Calculated properties

## amorphous Ga-Zn oxide (Ga:Zn = 5:1), H atom (neighbours Ga at 1.69 Å (which has 3 O), Ga at 1.78 Å (4 O), Ga at 2.10 Å (3 O); nearest O at 2.46 and 2.48 Å) at an O vacancy holding one H (charge 0; as H on metal; the missing O was bonded to 3 Ga; nearest metals Ga at 1.6 Å, Ga at 1.7 Å, Ga at 2.3 Å, Ga at 3.3 Å and Ga at 3.4 Å)
LAK on r2SCAN geometries results
remark: a learned potential made the glass; this form is never the stable one in HSE06
net s spin on the atom (in its PAW sphere): 0.066 electrons

## amorphous-phase InGaZnO4, In atom (neighbours O at 2.08, 2.12, 2.14 and 2.20 Å; nearest metal Ga at 3.01 Å; 5.13 Å from the defect) with the most spin in its sphere at an O vacancy holding one H (charge 0; as H on metal; the missing O was bonded to 2 Ga and 2 Zn; nearest metals Zn at 1.7 Å, Zn at 2.0 Å, Ga at 2.2 Å, Ga at 2.4 Å and Zn at 3.4 Å)
LAK on r2SCAN geometries results
remark: a learned potential made the glass; this form is never the stable one in HSE06
net s spin on the atom (in its PAW sphere): 0.045 electrons
net p spin on the atom (in its PAW sphere): 0.072 electrons
net d spin on the atom (in its PAW sphere): 0.015 electrons

## amorphous Ga-Zn oxide (Ga:Zn = 2:1), O atom (neighbours Ga at 1.81 Å (which has 4 O), Ga at 1.85 Å (3 O), Zn at 1.99 Å (4 O); 3.6 Å from the defect) at an O vacancy holding one H (charge 0; as H on metal; the missing O was bonded to 2 Ga and 1 Zn; nearest metals Ga at 1.7 Å, Ga at 1.9 Å, Zn at 2.0 Å, Zn at 3.1 Å and Ga at 3.3 Å)
LAK on r2SCAN geometries results
remark: a learned potential made the glass; it may ionize in a larger cell; this form is never the stable one in HSE06
net s spin on the atom (in its PAW sphere): 0.011 electrons
net p spin on the atom (in its PAW sphere): 0.043 electrons

## amorphous GaZnO_x (Ga/Zn = 1/5), Zn atom (neighbours O at 1.92, 1.97, 1.99 and 2.04 Å; nearest metal Ga at 2.87 Å; 5.03 Å from the defect) at an O vacancy holding one H (charge 0; as H on metal; the missing O was bonded to 1 Ga and 2 Zn; nearest metals Ga at 1.8 Å, Zn at 1.9 Å, Zn at 1.9 Å, Zn at 3.2 Å and Zn at 3.3 Å)
HSE06 on r2SCAN geometries results
remark: a learned potential made the glass; it may ionize in a larger cell; this form is never the stable one in HSE06
net s spin on the atom (in its PAW sphere): 0.003 electrons
net p spin on the atom (in its PAW sphere): 0.002 electrons
net d spin on the atom (in its PAW sphere): 0.001 electrons